| Formula | Symmetry | Case | Theory | Remark | Formation energy [eV] |
|---|---|---|---|---|---|
| MgCd4Se2Te3 | Cm | neutral selenium vacancy (VSe) (site 2 of 2), relative to the pure elements, supercell of 30 atoms | DFT-HSE06 | doubtful: it includes the strain energy of another functional's geometry | 3.3 |
| Mg2TaPd9 | P4/mmm | neutral palladium vacancy (VPd) (site 2 of 4), relative to the pure elements, supercell of 24 atoms | DFT-HSE06 | doubtful: it includes the strain energy of another functional's geometry | 1.3 |
| Ta2NbMoSe8 | Imm2 | neutral Ta vacancy, 24-atom cell, from the pure elements | rVV10 | - | 3.3 |
| In5P3Sb2 | C2 | neutral indium vacancy (VIn) (site 2 of 3), relative to the pure elements, supercell of 30 atoms | DFT-PBEsol | - | 2.9 |
| CdIn2GeO6 | R3 | neutral indium vacancy (VIn) (site 1 of 2), relative to the pure elements, supercell of 40 atoms | DFT-HSE06 | doubtful: it includes the strain energy of another functional's geometry | 8.5 |
| Ga3Al5N7As | Cm | neutral N vacancy (site 6 of 7), 32-atom cell, from the pure elements | DFT-PBEsol | - | 4.2 |
| Cd3Hg3Se2Te4 | P1 | neutral hydrogen in an interstitial position (H_i), relative to the pure elements, supercell of 24 atoms | DFT (LDA) | doubtful: it includes the strain energy of another functional's geometry | 0.7 |
| AlB6N7 | C2 | neutral hydrogen in an interstitial position (H_i), relative to the pure elements, supercell of 56 atoms | DFT (LDA) | doubtful: it includes the strain energy of another functional's geometry | 3.9 |
| Ga7As3Sb4 | Cm | neutral antimony-on-gallium antisite (SbGa) (site 4 of 7), relative to the pure elements, supercell of 42 atoms | MACE-MPA-0+D3(BJ) (machine-learned potential) | - | 1.2 |
| B4P3As | P3m1 | neutral boron vacancy (VB) (site 3 of 4), relative to the pure elements, supercell of 32 atoms | DFT-r2SCAN | - | 2.4 |
| TaZrS4 | P2/m | neutral zirconium vacancy (VZr), relative to the pure elements, supercell of 24 atoms | HSE06+D3(BJ) | doubtful: it includes the strain energy of another functional's geometry | 5.1 |
| Yb7Au3 | P63mc | neutral interstitial ytterbium (Yb_i), in the gold-rich limit, using a cell of 40 atoms | DFT-PBEsol | - | 2.5 |
| Ir2Rh9Pt | P4/mmm | neutral hydrogen in an interstitial position (H_i), relative to the pure elements, supercell of 48 atoms | BEEF-vdW | doubtful: it includes the strain energy of another functional's geometry | 0.6 |
| Ti7Al | Fm-3m | neutral titanium vacancy (VTi) (next to 2 Al and 10 Ti), in the titanium-rich limit, using a cell of 32 atoms | DFT-r2SCAN | - | 2.2 |
| Ta2WMoN4 | P2/m | neutral molybdenum vacancy (VMo), relative to the pure elements, supercell of 32 atoms | DFT (LDA) | doubtful: it includes the strain energy of another functional's geometry | 1.5 |
| Au2Ag2SnBi | I4mm | neutral gold-on-bismuth antisite (AuBi), relative to the pure elements, supercell of 30 atoms | SG4 | doubtful: it includes the strain energy of another functional's geometry | 0.7 |
| Mg2Zn4SeTe5 | P3m1 | neutral tellurium vacancy (VTe) (site 4 of 5), relative to the pure elements, supercell of 36 atoms | DFT-HSE06 | doubtful: it includes the strain energy of another functional's geometry | 3.4 |
| UAs | Fm-3m | neutral U interstitial, 32-atom cell, As-rich | DFT-PBEsol | doubtful | 3.0 |
| BeB2C2 | Pmmn | neutral carbon vacancy (VC) (site 2 of 3), relative to the pure elements, supercell of 40 atoms | r²SCAN+rVV10 | - | 4.9 |
| Y6GaTe5 | C2/m | neutral tellurium vacancy (VTe) (site 2 of 3), relative to the pure elements, supercell of 36 atoms | DFT-r2SCAN | - | 4.1 |
| Mo4Cr3 | P6/mmm | neutral molybdenum vacancy (VMo) (15-fold site), in the chromium-rich limit, using a cell of 28 atoms | PET-OMat-S (machine-learned potential) | - | 3.5 |
| CuZnCr4S8 | F222 | neutral copper-on-sulfur antisite (CuS) (next to 3 Cr and 1 Cu), relative to the pure elements, supercell of 28 atoms | SevenNet-l3i5 (machine-learned potential) | - | 2.8 |
| Sr2BiNbO6 | R3 | neutral O interstitial, 30-atom cell, from the pure elements | DFT-HSE06 | doubtful: it includes the strain energy of another functional's geometry | 0.8 |
| TiMoSeTe3 | P3m1 | neutral tellurium vacancy (VTe) (site 2 of 6), relative to the pure elements, supercell of 36 atoms | DFT-HSE06 | doubtful: it includes the strain energy of another functional's geometry | 0.3 |